a-InGaZnO4, O atom (bonded to 2 In and 1 Ga; to 3 In and 1 Ga without the defect; 2.68 Å from the defect) at interstitial H (charge -1; as H on metal; nearest metals In at 1.8 Å, In at 1.9 Å, Ga at 3.1 Å, Ga at 3.2 Å and Zn at 3.4 Å) | r2SCAN (remark: not checked against measurements; a learned potential made the glass; usually not the lowest form at this charge; includes a lasting rearrangement of the glass; without the cell's charged background, about 0.2 eV higher per unit of positive charge; with the core hole its sign may differ) | initial-state ΔBE(O 1s) vs. the O mean in the defect-free film: -0.06 eV | change in the atom's initial-state O 1s binding energy on introducing the defect: -0.17 eV
In-Ga-Zn oxide (amorphous, 4:2:3 metal atomic ratio), O atom (bonded to 1 Ga and 2 Zn; 3.81 Å from the defect) at an O vacancy (charge +2; the missing O was bonded to 1 Ga and 2 Zn; nearest metals Zn at 2.0 Å, Ga at 2.1 Å, Zn at 2.3 Å, In at 3.5 Å and Ga at 3.6 Å) | r2SCAN (remark: not checked against measurements; a learned potential made the glass; without the cell's charged background, about 0.2 eV higher per unit of positive charge; with the core hole its sign may differ) | initial-state ΔBE(O 1s) vs. the O mean in the defect-free film: -0.46 eV | change in the atom's initial-state O 1s binding energy on introducing the defect: -0.05 eV
a-Ga2O3, O atom (bonded to 3 Ga; 2.80 Å from the defect) at an O vacancy holding two H (charge +2; as one H on metal and a hydroxyl; the missing O was bonded to 3 Ga; nearest metals Ga at 1.8 Å, Ga at 1.9 Å, Ga at 2.4 Å, Ga at 3.1 Å and Ga at 3.5 Å) | r2SCAN (remark: not checked against measurements; a learned potential made the glass; without the cell's charged background, about 0.2 eV higher per unit of positive charge; with the core hole its sign may differ) | initial-state ΔBE(O 1s) vs. the O mean in the defect-free film: 0.01 eV | change in the atom's initial-state O 1s binding energy on introducing the defect: -0.25 eV
a-In-Ga-O (cation ratio In:Ga = 1:5), O atom (bonded to 3 Ga; 3.74 Å from the defect) at an O vacancy holding one H (charge +1; as H on metal; the missing O was bonded to 3 Ga; nearest metals Ga at 1.8 Å, Ga at 1.8 Å, Ga at 2.2 Å, Ga at 3.5 Å and Ga at 3.9 Å) | r2SCAN (remark: not checked against measurements; a learned potential made the glass; without the cell's charged background, about 0.2 eV higher per unit of positive charge; with the core hole its sign may differ) | initial-state ΔBE(O 1s) vs. the O mean in the defect-free film: 1.01 eV | change in the atom's initial-state O 1s binding energy on introducing the defect: 0.00 eV
In-Ga-Zn oxide (amorphous, 1:3:2 metal atomic ratio), O atom (bonded to 1 In and 2 Ga; 3.36 Å from the defect) at an O vacancy holding two H (charge +2; as one H on metal and a hydroxyl; the missing O was bonded to 2 In, 1 Ga and 1 Zn; nearest metals Ga at 1.7 Å, In at 2.2 Å, Zn at 2.6 Å, In at 2.7 Å and Ga at 3.7 Å) | r2SCAN (remark: not checked against measurements; a learned potential made the glass; without the cell's charged background, about 0.2 eV higher per unit of positive charge; with the core hole its sign may differ) | initial-state ΔBE(O 1s) vs. the O mean in the defect-free film: 0.02 eV | change in the atom's initial-state O 1s binding energy on introducing the defect: 0.25 eV
amorphous In-Zn oxide (In:Zn = 1:1), O atom (bonded to 2 In and 2 Zn; 3.37 Å from the defect) at an O vacancy (charge +2; the missing O was bonded to 2 In and 1 Zn; nearest metals In at 2.0 Å, In at 2.1 Å, Zn at 2.8 Å, Zn at 3.3 Å and Zn at 3.5 Å) | r2SCAN (remark: not checked against measurements; a learned potential made the glass; without the cell's charged background, about 0.2 eV higher per unit of positive charge; with the core hole its sign may differ) | initial-state ΔBE(O 1s) vs. the O mean in the defect-free film: -0.25 eV | change in the atom's initial-state O 1s binding energy on introducing the defect: -0.10 eV
In-Ga-Zn oxide (amorphous, 1:1:2 metal atomic ratio), O atom (bonded to 1 In and 3 Zn; 3.17 Å from the defect) at interstitial H (charge -1; as a hydroxyl; nearest metals Zn at 2.4 Å, Zn at 2.5 Å, Zn at 2.6 Å, In at 2.8 Å and Zn at 3.1 Å) | r2SCAN (remark: not checked against measurements; a learned potential made the glass; it may ionize in a larger cell; metals trap two of the electrons, and in HSE06 such forms are almost never as stable as charge +1; without the cell's charged background, about 0.2 eV higher per unit of positive charge; with the core hole its sign may differ) | initial-state ΔBE(O 1s) vs. the O mean in the defect-free film: 0.02 eV | change in the atom's initial-state O 1s binding energy on introducing the defect: 0.06 eV
a-In-Ga-O (cation ratio In:Ga = 1:2), O atom (bonded to 3 Ga; 2.84 Å from the defect) at an O vacancy (charge 0; the missing O was bonded to 2 In and 2 Ga; nearest metals Ga at 1.5 Å, In at 1.9 Å, In at 2.3 Å, Ga at 2.5 Å and Ga at 3.4 Å) | r2SCAN (remark: not checked against measurements; a learned potential made the glass; with the core hole its sign may differ) | initial-state ΔBE(O 1s) vs. the O mean in the defect-free film: -0.34 eV | change in the atom's initial-state O 1s binding energy on introducing the defect: 0.07 eV
amorphous In-Ga-Zn oxide (In:Ga:Zn = 5:1:6), O atom (bonded to 4 In; 2.86 Å from the defect) at interstitial H (charge +1; as a hydroxyl; nearest metals In at 2.6 Å, In at 2.6 Å, In at 2.7 Å, In at 2.8 Å and Zn at 3.5 Å) | r2SCAN (remark: not checked against measurements; a learned potential made the glass; includes a lasting rearrangement of the glass; without the cell's charged background, about 0.2 eV higher per unit of positive charge; with the core hole its sign may differ) | initial-state ΔBE(O 1s) vs. the O mean in the defect-free film: 0.09 eV | change in the atom's initial-state O 1s binding energy on introducing the defect: 0.08 eV
a-In-Zn-O (cation ratio In:Zn = 1:5), O vacancy holding one H (charge -1; with two electrons trapped on metals) | r2SCAN (remark: not checked against measurements; a learned potential made the glass; without the cell's charged background, about 0.2 eV higher per unit of positive charge; with the core hole its sign may differ; most sites may ionize in a larger cell; most sites are probably less stable than at charge +1) | O 1s core-level shift ΔEB in the initial-state approximation, averaged over all O within 4 Å of the defect and referenced to those atoms without the defect (mean value for 5 sites): -0.04 eV | O 1s core-level shift ΔEB in the initial-state approximation, averaged over all O within 4 Å of the defect and referenced to those atoms without the defect (lowest value among 5 sites): -0.08 eV | initial-state O 1s core-level shift (CLS) in binding energy, averaged over O within a 4 Å radius of the defect versus the same atoms in the pristine host, highest among 5 defect sites: 0.01 eV
a-In-Zn-O (cation ratio In:Zn = 2:1), O atom (bonded to 3 In and 1 Zn; 3.58 Å from the defect) at an O vacancy (charge +2; the missing O was bonded to 3 In; nearest metals In at 2.1 Å, In at 2.6 Å, In at 3.4 Å, In at 3.5 Å and In at 3.5 Å) | r2SCAN (remark: not checked against measurements; a learned potential made the glass; without the cell's charged background, about 0.2 eV higher per unit of positive charge; with the core hole its sign may differ) | initial-state ΔBE(O 1s) vs. the O mean in the defect-free film: 0.20 eV | change in the atom's initial-state O 1s binding energy on introducing the defect: 0.13 eV
amorphous In2O3, O atom (bonded to 3 In; 2.95 Å from the defect) at an O vacancy holding one H (charge +1; as H on metal; the missing O was bonded to 4 In; nearest metals In at 1.8 Å, In at 2.6 Å, In at 2.6 Å, In at 3.6 Å and In at 3.6 Å) | r2SCAN (remark: not checked against measurements; a learned potential made the glass; includes a lasting rearrangement of the glass; without the cell's charged background, about 0.2 eV higher per unit of positive charge; with the core hole its sign may differ) | initial-state ΔBE(O 1s) vs. the O mean in the defect-free film: -0.35 eV | change in the atom's initial-state O 1s binding energy on introducing the defect: -0.07 eV